1. clean (100) surface of TiN, trimethylindium adsorbed on a full inhibitor layer of aniline (bound by aniline → C6H6N* + ½ H2; 4.5 per nm²), slab cell with a surface area of 1.78 nm²: optB88-vdW//r2SCAN+rVV10 (remark: not checked against measurements) non-dissociative adsorption energy (negative if bound) -0.61 eV
2. clean Ru(0001), trihydrido(trimethylamine)aluminium adsorbed on a full inhibitor layer of (dimethylamino)trimethylsilane (bound by SiMe3(NMe2) → SiC5H14N* + ½ H2; 1.9 per nm²), slab cell with a surface area of 1.57 nm²: rev-vdW-DF2//r2SCAN+rVV10 (remark: not checked against measurements; it binds more strongly between the inhibitors) non-dissociative adsorption energy (negative if bound) -0.39 eV
3. bare Co(0001), dicarbonyl(cyclopentadienyl)cobalt adsorbed, 0.84 nm² cell: RPBE//r2SCAN+rVV10 (remark: not checked against measurements) non-dissociative adsorption energy (negative if bound) -0.56 eV
4. amorphous SiO2 with 4.1 OH/nm², tricarbonyl(trimethylenemethane)ruthenium adsorbed on a full inhibitor layer of octylphosphonic acid (bound by OctPO3H2 + OH* → PC8H18O3* + H2O; 4.1 per nm²), slab cell with a surface area of 1.45 nm²: r2SCAN+rVV10 (remark: not checked against measurements; one patch of a glass that a learned potential made; the slab has a lower form) non-dissociative adsorption energy (negative if bound) -0.59 eV
5. non-crystalline RuO2 skin on Ru(0001) carrying 3.8 OH groups per nm² (native oxide of ruthenium, modelled), bis(ethylcyclopentadienyl)ruthenium adsorbed on a full inhibitor layer of butylphosphonic acid (bound by BuPO3H2 + OH* → PC4H10O3* + H2O; 3.8 per nm²), slab cell with a surface area of 1.57 nm²: r2SCAN+rVV10 (remark: not checked against measurements; one patch of a glass that a learned potential made) non-dissociative adsorption energy (negative if bound) -0.92 eV
6. hydroxylated wurtzite ZnO(0001) (5.6 bridging OH/nm²), tetrakis(dimethylamido)hafnium adsorbed on a full inhibitor layer of (dimethylamino)trimethylsilane (bound by SiMe3(NMe2) + H* → SiC3H9* + C2H7N; 2.8 per nm²), slab cell with a surface area of 1.44 nm²: rev-vdW-DF2//r2SCAN+rVV10 (remark: not checked against measurements; the polar slab has an unscreened field) non-dissociative adsorption energy (negative if bound) -0.50 eV
7. wz-CoO(0001) with 5.7 bridging OH nm⁻², as a model of the native oxide on cobalt, MoO2Cl2 adsorbed on a full inhibitor layer of aniline (bound by aniline + OH* → C6H6N* + H2O; 3.6 per nm²), less one molecule per cell,, slab cell with a surface area of 1.40 nm²: rev-vdW-DF2//r2SCAN+rVV10 (remark: not checked against measurements; includes a rearrangement of the surface; this method nearly closes the oxide's gap) non-dissociative adsorption energy (negative if bound) -2.00 eV
8. amorphous HfO2 with 6.7 OH/nm², bis(cyclopentadienyl)dihydridomolybdenum adsorbed, slab cell with a surface area of 1.19 nm²: r2SCAN+rVV10 (remark: not checked against measurements; one patch of a glass that a learned potential made) non-dissociative adsorption energy (negative if bound) -1.35 eV
9. bare TaN(100), cubic phase, distorted, MoCl5 adsorbed on a full inhibitor layer of (dimethylamino)trimethylsilane (bound by SiMe3(NMe2) → SiC5H14N* + ½ H2; 1.9 per nm²), slab cell with a surface area of 1.54 nm²: r2SCAN+rVV10 (remark: not checked against measurements; its electronic state is in doubt; the ideal slab's distortion is peculiar to this cell) non-dissociative adsorption energy (negative if bound) -6.67 eV
10. clean W(110), MoOCl4 adsorbed on a full inhibitor layer of butanethiol (bound by BuSH → C4H9S* + ½ H2; 6.1 per nm²), slab cell with a surface area of 1.48 nm²: r2SCAN+rVV10 (remark: not checked against measurements; the adsorbed precursor is ionized, so this holds only at about one per cell) non-dissociative adsorption energy (negative if bound) -1.84 eV
11. Si0.5Ge0.5(100)-(2×1), with one H on each dimer atom, RuO4 adsorbed, 1.22 nm² cell: r2SCAN+rVV10 (remark: not checked against measurements; a lower, reacted state exists; one random arrangement of the alloy) non-dissociative adsorption energy (negative if bound) -0.43 eV
12. amorphous Al2O3 with 7.2 OH/nm², WOCl4 adsorbed on a full inhibitor layer of (dimethylamino)trimethylsilane (bound by SiMe3(NMe2) + H* → SiC3H9* + C2H7N; 2.7 per nm²), less one molecule per cell,, slab cell with a surface area of 1.11 nm²: HSE06-D3(BJ)//r2SCAN+rVV10 (remark: not checked against measurements; one patch of a glass that a learned potential made; the adsorbed precursor has a lower state, perhaps behind a barrier; the slab has a lower form) non-dissociative adsorption energy (negative if bound) -1.53 eV
13. clean Cu(111), H2O adsorbed on a full inhibitor layer of isopropanol (bound by iPrOH → C3H7O* + ½ H2; 3.4 per nm²), slab cell with a surface area of 1.48 nm²: rev-vdW-DF2//r2SCAN+rVV10 (remark: r2SCAN+rVV10 missed its lab check on layers' densities and losses) non-dissociative adsorption energy (negative if bound) -0.28 eV
14. hydroxylated hexagonal La2O3(0001), with 10.0 OH per nm², HfCl4 adsorbed on a full inhibitor layer of butanethiol (bound by BuSH + OH* → C4H9S* + H2O; 5.8 per nm²), less one molecule per cell,, 1.20 nm² cell: HSE06-D3(BJ)//r2SCAN+rVV10 (remark: not checked against measurements; the slab has a lower form; the surface has many forms, and lower ones may exist) non-dissociative adsorption energy (negative if bound) -0.66 eV
15. amorphous WO3 with an OH density of 4.1 nm⁻², as a model of native W oxide, MoO2Cl2 adsorbed on a full inhibitor layer of trimethoxy(propyl)silane (bound by Si(nPr)(OMe)3 + H* → SiC5H13O2* + CH4O; 2.0 per nm²), less one molecule per cell,, slab cell with a surface area of 1.46 nm²: HSE06-D3(BJ)//r2SCAN+rVV10 (remark: not checked against measurements; one patch of a glass that a learned potential made) non-dissociative adsorption energy (negative if bound) -0.89 eV
16. OH/H2O-terminated GaN(0001), with OH on 3/4 and H2O on 1/4 of the topmost Ga atoms, MoCl5 adsorbed, slab cell with a surface area of 1.05 nm²: rev-vdW-DF2//r2SCAN+rVV10 (remark: not checked against measurements; a lower, reacted state exists; includes a surface proton's move; the polar slab has an unscreened field; the slab has a lower form) non-dissociative adsorption energy (negative if bound) -1.69 eV
17. Cu2O(100) with 5.6 bridging OH per nm² (a model of copper's native oxide), carrying the product of Mo(cht)(CO)3 → Mo(cht)(CO)2* + CO, H2 adsorbed, 1.43 nm² cell: optB88-vdW//r2SCAN+rVV10 (remark: not checked against measurements; the reference surface relaxed to a lower form) non-dissociative adsorption energy (negative if bound) -0.12 eV
18. amorphous MoO3 with 4.1 OH per nm² (a model of molybdenum's native oxide), H2 adsorbed on a full inhibitor layer of aniline (bound by aniline + OH* → C6H6N* + H2O; 2.7 per nm²), 1.46 nm² cell: optB88-vdW//r2SCAN+rVV10 (remark: r2SCAN+rVV10 missed its lab check on layers' densities and losses; one patch of a glass that a learned potential made) non-dissociative adsorption energy (negative if bound) -0.09 eV
19. clean Mo(110), Si(NCO)4 adsorbed on a full inhibitor layer of aniline (bound by aniline → C6H6N* + ½ H2; 2.6 per nm²), less one molecule per cell,, slab cell with a surface area of 1.54 nm²: optB88-vdW//r2SCAN+rVV10 (remark: not checked against measurements) non-dissociative adsorption energy (negative if bound) -2.71 eV
20. Si(100)-2×1:Cl, with a single Cl on every dimer atom, bis(ethylbenzene)molybdenum adsorbed, slab cell with a surface area of 1.18 nm²: optB88-vdW//r2SCAN+rVV10 (remark: not checked against measurements; a structure isn't fully relaxed; an electron probably moves on adsorption) non-dissociative adsorption energy (negative if bound) -1.35 eV
21. amorphous Si3N4 with 4.3×10¹⁴ cm⁻² NH2 and 4.3×10¹⁴ cm⁻² NH, MoCl5 adsorbed on a full inhibitor layer of butyltrihydroxysilane (bound by Si(nBu)(OH)3 + NH2* → SiC4H11O3* + NH3; 3.4 per nm²), slab cell with a surface area of 1.16 nm²: r2SCAN+rVV10 (remark: not checked against measurements; its electronic state is in doubt; one patch of a glass that a learned potential made; the slab has a lower form) non-dissociative adsorption energy (negative if bound) -0.59 eV
22. bare C54-TiSi2(001), H2 adsorbed on a full inhibitor layer of butanethiol (bound by BuSH → C4H9S* + H*; 5.1 per nm²), 1.57 nm² cell: rev-vdW-DF2//r2SCAN+rVV10 (remark: r2SCAN+rVV10 missed its lab check on layers' densities and losses; the slab has a lower form) non-dissociative adsorption energy (negative if bound) -0.04 eV
23. a-Ta2O5 with 4.7 OH nm⁻², bearing O-Ru(C5H5)(CO)2* from O-H* + CpRu(CO)2Et → O-Ru(C5H5)(CO)2* + C2H6, H2 adsorbed, slab cell with a surface area of 1.27 nm²: rev-vdW-DF2//r2SCAN+rVV10 (remark: not checked against measurements; one patch of a glass that a learned potential made; the slab has a lower form) non-dissociative adsorption energy (negative if bound) -0.07 eV